- distrontium germanide (space group Fm-3m), uniaxial [111] strain of -1.5%: MN12-SX calculated E_gap 0.75 eV
- MgCdHgSe3 (space group Imm2): HSE06 calculated E_gap 1.46 eV